DFT results

Crystal, Case, Functional, Remark, ¹⁷O C_Q [MHz]
amorphous InGaZnO4 (cooled at 3 K/ps), "O atom (bonded to 3 In and 1 Zn; 3.13 Å from the defect) at an O vacancy (charge +2; the missing O was bonded to 1 In, 1 Ga and 2 Zn; nearest metals Ga at 1.9 Å, In at 2.1 Å, Zn at 2.5 Å, Zn at 2.5 Å and In at 3.7 Å)", HSE06 on r2SCAN geometries, such values missed their lab check; a learned potential made the glass, 1.57